First-principles data

* hydroxylated α-cristobalite SiO2(101) (single silanols, 4.9 OH/nm²), band of the rock of CH3 bonded to Al (mixed with the motion of the slab's own bonds; the higher in wavenumber of 2 such; 2 modes per cell) at the reacting site after the step Hf-O-H* + AlMe3 → Hf-O-AlMe2* + CH4 (earlier: HfCl4 binds at O-H and loses Cl as HCl, then H2O replaces the grafted group's Cl with OH, releasing HCl (three times)), computational cell 1.6 nm² in area: PBEsol (remark: not checked against measurements; the product may have lower forms; less sure, as it couples to atoms that were held) IR band intensity per simulation cell (electric field along the surface normal) 29 km/mol
* Sn on the Zn site at the 180° domain boundary on the (21-30) plane in wurtzite ZnO, IDB* domain wall, kink-to-kink distance 2½ cells, step carried by the kinks already present, charge state q = +2, planar defect density of 1 per 89 Å² of wall: LDA on r2SCAN+rVV10 geometries (remark: not checked against measurements) activation energy for motion of an equal area of pristine domain wall 0.524 eV
* MnP-type RhSi(011) slab with one Rh-for-Si substitution 4.2 Å from its Si-terminated surface, crystal axes b, a, c in order of increasing length: BEEF-vdW on rescaled rev-vdW-DF2 geometries (remark: the same calculation in rev-vdW-DF2 missed its lab check on pure metals) substitutional energy of Rh at the Si site (μ_Rh and μ_Si from the pure solids) 3.16 eV
* CH2CH* dissociation to C2H2* + H* on the Ti5Si3(0001) surface exposing both Si and Ti: RPBE//rev-vdW-DF2 (remark: not checked against measurements; the program warned about an electronic state) energy change of the surface reaction, each species adsorbed on its own -1.84 eV
* TaI5* → TaI4* + I* step on Al-terminated Al3Ta(110) at a CH3CH(CH2)CH3 precoverage of 3.6 nm⁻², slab area 1.4 × 10⁻¹⁴ cm² per cell: harmonic transition-state theory on r2SCAN+rVV10//rev-vdW-DF2 (remark: the same calculation in rev-vdW-DF2 missed its lab check on clean surfaces' barriers; the layer rearranges into a higher form than its reference, and a lower one may exist; any barrier to entering the layer is left out; may be too fast, as any rise to the separated fragments isn't counted) base-10 logarithm of the reaction probability per incident gas molecule at 300 °C, if not blocked by the layer -0.2
* IrCp(CO)2 adsorbed on Ir(211) precovered with 7.7 CO per nm², slab area 1.82 × 10⁻¹⁴ cm² per cell: rev-vdW-DF2 (remark: this method missed its lab check on clean surfaces; an adsorbate's ring lies on the surface, and has nearly left its metal; an adsorbed state may be short-lived) adsorption energy (negative values indicate binding) -2.93 eV
* SiH3(NiPr2) on the Ti-ended clean TiN(111) slab, molecular adsorption, coverage 1.08 nm⁻²: vdW-DF2 (remark: at best metastable, as a reacted form is lower in r2SCAN+rVV10) min. d(Si–Ti), adsorbate Si to surface Ti 2.58 Å
* HCOOH on C-type (bixbyite) In2O3(111) after fluorination to 3.4 bridging F per square nanometre, molecular adsorption, coverage 0.56 nm⁻²: RPBE-D3//r2SCAN+rVV10 (remark: not checked against measurements; at best metastable, as a reacted form is lower in r2SCAN+rVV10; a bond of the surface opens) E_ads (negative for stable adsorption) -0.99 eV
* the gas-phase reaction Al(iPr-amd)I2 → AlHI2 + CH3CH(CH3)NC(CH3)NC(CH3)CH3, iPr-amd: N,N'-diisopropylacetamidinate: PBE0-D3(BJ) (remark: the same calculation in ωB97M-V missed its lab check on main-group barriers; the saddle lies below the separated products; a bond opens before this saddle, over an unknown barrier) activation entropy at 298 K and 1 bar (one step) -11 J/(mol K)
* F/1H-MoS2 (one F atom, pristine free-standing monolayer), activated complex for permeation: RPBE-D3(0) on r2SCAN+rVV10 geometries (remark: bonds of the sheet break open) net spin moment 1 μ_B
* Ru(CH3)Cl3(ads) → RuCl3(ads) + CH3(ads) on mixed-terminated (Al/Ru) RuAl(110): rev-vdW-DF2 (remark: this method missed its lab check) activation barrier relative to the adsorbed reactant 0.69 eV
* alpha-Al2O3 (R-3c, rhombohedral), Ir_{Al}, charge +2, spin 1, about C1 symmetry, nucleus: O with 3 Al at 1.93 to 2.11 Å and 1 Ir at 1.94 Å, 1.94 Å from the atom with the most spin: HSE06 site-projected net spin of p character (PAW sphere) 0.073 electrons
* Cl_i point defect near the interface of a-Al2O3 on a-InGa3Zn2O8, 1.3 Å inside amorphous InGa3Zn2O8 from interface 2, 1×Ga + 1×In + 1×Zn bonding in charge state +1, 1×Ga + 1×Zn in charge state -1: TASK (remark: one site in one model; a metastable level in HSE06; the glass itself may hold the carrier; includes a wider rearrangement of the stack; involves a charge at which the stack's own anions bond to each other; the defect moves or rebonds away from this site; not converged with the cell's size; the same calculation in HSE06 missed its lab check) ε(+1/0) − E_VBM, a-InGa3Zn2O8 0.96 eV
* 4H-SiC (P63mc, hexagonal), nearest-neighbor Si_{C}–V_{C} pair, hk configuration on the C sublattice, M = 1 μB (q = +1) and 0 μB (q = 0), metastable geometry in the +1 charge state: HSE06 + one-dimensional multiphonon theory (remark: other routes probably dominate; such values missed their lab check badly, and real capture can be far faster) direct non-radiative multiphonon capture cross-section for electrons at 300 K, defect initially in charge state +1 4.3e-20 cm², direct non-radiative multiphonon capture cross-section for electrons at 150 K, defect initially in charge state +1 2.1e-20 cm², direct non-radiative multiphonon capture cross-section for electrons at 450 K, defect initially in charge state +1 1.3e-19 cm², direct multiphonon electron capture coefficient at 300 K for the defect in charge state +1 8.4e-13 cm³/s, thermal activation energy of σ_n near 300 K, electron capture at q = +1 0.05 eV
* amorphous In-Ga-Zn oxide (In:Ga:Zn = 1:2:1), O atom (of those within 4 Å) whose 1s level changes most at an O vacancy holding two H (charge 0): r2SCAN ΔSCF (remark: not checked against measurements; a learned potential made the glass; some sites include a lasting rearrangement of the glass) O 1s core-level shift (CLS) averaged over 8 sites and referenced to the mean O binding energy in the defect-free film -0.34 eV, minimum ΔE_B(O 1s) over 8 sites, referenced to the mean for O in the defect-free film -0.78 eV, shift in O 1s core-electron binding energy (ΔCEBE) from the O average of the film without defects, maximum of 8 sites 0.27 eV, site-to-site variation (1σ) in the O 1s core-level shift across 8 sites 0.40 eV
* outward hopping of H atoms at the stepped (211) facet of Rh, adsorbed H at 9.9 nm⁻² (7/cell), least-bound atom only, rest left on the surface, outward from its best site 2.15–4.3 Å into the slab to its best site in the top 2.15 Å, tunnelling omitted: rev-vdW-DF2 + harmonic transition-state theory (remark: not checked against measurements) decimal logarithm of the rate constant k in reciprocal seconds at 200 °C 8.0, decimal logarithm of the rate constant k in reciprocal seconds at 300 °C 8.9, decimal logarithm of the rate constant k in reciprocal seconds at 400 °C 9.4